DFT results

compound; space group; system; functional; remark; result
monoclinic Ga3NPAs; Cm, #8; As-site Sb (SbAs) (site 1 of 2), 1/6 substitution; LDA; -; DOS within ~0.4 eV of E_F 0.051 states/eV per atom
monoclinic Cs2WO2F4; C2/m, #12; (010) surface plane, film 9.2 angstroms in thickness; HISS; -; VBM depth below vacuum 7.65 eV
tetragonal RuRh2Al3; P4/mmm, #123; neutral Rh on the Ru site (RhRu), cell size N_atoms = 24; OFR2; -; DOS within ~0.4 eV of E_F 0.238 states/eV per atom
orthorhombic Rh2Ni; Pmmn, #59; (001) surface plane, film 15.5 angstroms in thickness; GGA-PBEsol; -; magnetization M 0.26 μB/atom
rhombohedral Na2UI6; R-3, #148; -; rVV10; doubtful: the run may have ended in a false, metastable or unconverged electronic or spin state; V/N 39.5 Å³ per atom
orthorhombic PtGeS; Pca2_1, #29; -; HSEsol; -; calculated minimum direct band gap 1.938 eV
orthorhombic Ba2AuSe; Pmmn, #59; -; GGA-PBEsol; -; "DOS within ~0.2 eV of E_F 0.505 states/eV per atom; G_H 15.31 GPa; aggregate Young's modulus Y (VRH) 39.88 GPa; ν (Hill average) 0.303; longitudinal wave speed c_L in a polycrystal 2.884 km/s; polycrystalline transverse sound velocity 1.534 km/s"
tetragonal W3Si4; I4/mmm, #139; -; r2SCAN+SOC; -; calculated VBM–CBM gap 0.00 eV